Calculations on LiBa₄Bi₃O₁₂ (space group #229) (+2% [111] uniaxial strain) with r2SCAN meta-GGA yield a strain energy of 2.529 meV/atom and an applied uniaxial stress (σ > 0 for tension) of 2.837 GPa.
Calculations on C₃S₂ (space group #64) (shear strain of +1.5% between the [100] and [010] directions) with rev-vdW-DF2 yield a strain energy of 0.041 meV/atom and a shear stress σs of 0.045 GPa.
With r2SCAN meta-GGA, we obtain for a freestanding sheet of MgCl₂ (+1% equibiaxial in-plane strain) a strain energy of 0.910 meV/atom and an avg. in-plane σ2D (tension > 0) of 0.522 N/m.
Calculations on cubic perovskite RbCaH₃ (+0.8% isotropic strain within the (001) plane) with r2SCAN meta-GGA yield a strain energy of 0.311 meV/atom and a mean in-plane normal stress in the tension-positive convention of 0.480 GPa.
With PET-MAD-S 1.6 (machine-learned potential), we obtain for Sc6AsN5 (space group P31m) (+0.5% biaxial strain in the (0001) plane) a strain energy of 0.237 meV/atom and a mean in-plane normal stress in the tension-positive convention of 0.492 GPa.
Calculations on Ag₃AuHg₂O₈ (space group #2) (-1% [100] uniaxial strain) with SevenNet-0 (machine-learned potential) yield a strain energy of 0.392 meV/atom and an applied uniaxial stress (σ > 0 for tension) of -0.891 GPa.
Calculations on Ba₂CuP₂ (space group #36) (shear strain of +4.5% between the [100] and [001] directions) with PET-OMAD-S (machine-learned potential) yield a strain energy of 2.279 meV/atom and a shear stress σs of 0.651 GPa.
With r2SCAN meta-GGA, we obtain for Mg₂V₂O₇ (space group #2) (+3% isotropic strain within the (001) plane) a strain energy of 10.37 meV/atom and a mean in-plane normal stress in the tension-positive convention of 3.908 GPa.
Calculations on CaPd₄O₈ (space group #166) (+3% equibiaxial strain in (0001), other strain components zero) with MACE-MPA-0 (machine-learned potential) yield a strain energy of 21.13 meV/atom and a mean in-plane normal stress in the tension-positive convention of 7.514 GPa.
Calculations on Hg₈SeTe₇ (space group #25) (+2.4% isotropic strain within the (001) plane) with DFT (PBEsol) yield a strain energy of 4.047 meV/atom and a mean in-plane normal stress in the tension-positive convention of 0.830 GPa.
Calculations on orthorhombic Cr₂B (+4.5% [100] uniaxial strain) with DFT (PBEsol) yield a strain energy of 27.14 meV/atom and an applied uniaxial stress (σ > 0 for tension) of 20.65 GPa.
Calculations on Ba₃SrNb₂O₉ (space group #164) (shear strain of +6.75% between the [0001] and [112̄0] directions) with PET-MAD-S 1.6 (machine-learned potential) yield a strain energy of 12.88 meV/atom and a shear stress σs of 3.936 GPa.
With DFT (PBEsol), we obtain for InGa₅AsSb₅ (space group #156) (+1.2% [0001] uniaxial strain) a strain energy of 1.078 meV/atom and an applied uniaxial stress (σ > 0 for tension) of 1.119 GPa.
With EAM (force field), we obtain for TiPdAu₆ (space group #12) (-1% [100] uniaxial strain) a strain energy of 0.371 meV/atom and an applied uniaxial stress (σ > 0 for tension) of -0.671 GPa.
With DFT (PBEsol), we obtain for Sr2YBiO2Te3 (space group Cm) (+2.4% biaxial strain in the (001) plane, other dimensions held) a strain energy of 7.603 meV/atom and a mean in-plane normal stress in the tension-positive convention of 1.820 GPa.
With GFN1-xTB (tight binding), we obtain for wurtzite InAs (space group P63mc) (+2.25% shear strain between [0001] and [1-100]) a strain energy of 0.493 meV/atom and a shear stress σs of 0.247 GPa.
Calculations on FeB-type MnB (space group Pnma) (+1.5% biaxial strain in the (010) plane) with SevenNet-0 (machine-learned potential) yield a strain energy of 3.332 meV/atom and a mean in-plane normal stress in the tension-positive convention of 4.262 GPa.
Calculations on Sr2GeO4 (space group Fddd) (+1.6% uniaxial strain along [100]) with r2SCAN meta-GGA yield a strain energy of 1.403 meV/atom and an applied uniaxial stress (σ > 0 for tension) of 1.896 GPa.
Calculations on CuAgAl₂Te₄ (space group #1) (+1% isotropic strain within the (001) plane) with r2SCAN meta-GGA yield a strain energy of 1.507 meV/atom and a mean in-plane normal stress in the tension-positive convention of 0.854 GPa.
Calculations on PbCl2-type CdF₂ (+3% equibiaxial strain in (010), other strain components zero) with SevenNet-l3i5+D3(BJ) (machine-learned potential) yield a strain energy of 11.23 meV/atom and a mean in-plane normal stress in the tension-positive convention of 4.361 GPa.
With DFT (PBEsol), we obtain for ZnS (space group P63mc) (+0.75% uniaxial strain along [1-100]) a strain energy of 0.260 meV/atom and an applied uniaxial stress (σ > 0 for tension) of 0.758 GPa.
Calculations on MnCoNi₂ (space group #47) (-1.5% isotropic strain within the (001) plane) with MACE-MPA-0 (machine-learned potential) yield a strain energy of 6.236 meV/atom and a mean in-plane normal stress in the tension-positive convention of -5.855 GPa.
With MACE-MPA-0 (machine-learned potential), we obtain for CdSn₅Te₆ (space group #12) (+2% isotropic strain within the (001) plane) a strain energy of 4.157 meV/atom and a mean in-plane normal stress in the tension-positive convention of 1.028 GPa.
Calculations on LaScO₂Se (space group #63) (uniaxial [100] strain of +3.6%, laterally clamped) with r2SCAN meta-GGA yield a strain energy of 11.22 meV/atom and an applied uniaxial stress (σ > 0 for tension) of 5.621 GPa.
With DFT (PBEsol), we obtain for Sn₃Ge₁₂Pb (space group #156) (-0.5% [112̄0] uniaxial strain) a strain energy of 0.119 meV/atom and an applied uniaxial stress (σ > 0 for tension) of -0.320 GPa.
Calculations on HfSn₄Se₁₀ (space group #164) (+1.5% isotropic strain within the (0001) plane) with SevenNet-l3i5+D3(BJ) (machine-learned potential) yield a strain energy of 3.573 meV/atom and a mean in-plane normal stress in the tension-positive convention of 1.425 GPa.
Calculations on Eu₂Zn₇Al (space group #115) (-1% [110] uniaxial strain) with MACE-MPA-0 (machine-learned potential) yield a strain energy of 0.330 meV/atom and an applied uniaxial stress (σ > 0 for tension) of -0.532 GPa.
With PET-OMAD-S (machine-learned potential), we obtain for rhombohedral KNbO3 (space group R3m) (+2.25% shear strain between [11-20] and [1-100]) a strain energy of 1.312 meV/atom and a shear stress σs of 1.475 GPa.
Calculations on Fe₃Cu₄ (space group #146) (+4.5% equibiaxial strain in (101̄0), other strain components zero) with DFT (PBEsol) (remark: doubtful) yield a strain energy of 49.43 meV/atom.
Calculations on BaZnO₂ (space group #152) (-2.4% equibiaxial strain in (101̄0), other strain components zero) with DFT (PBEsol) yield a strain energy of 13.41 meV/atom and a mean in-plane normal stress in the tension-positive convention of -5.446 GPa.
With MACE-MPA-0 (machine-learned potential), we obtain for TaV₂Rh₃Ni₆ (space group #12) (+4.5% isotropic strain within the (100) plane) a strain energy of 63.77 meV/atom and a mean in-plane normal stress in the tension-positive convention of 16.43 GPa.
With MACE-MPA-0 (machine-learned potential), we obtain for Cu₂CdSnSeTe₃ (space group #8) (uniaxial [100] strain of -3%, laterally clamped) a strain energy of 5.799 meV/atom and an applied uniaxial stress (σ > 0 for tension) of -2.112 GPa.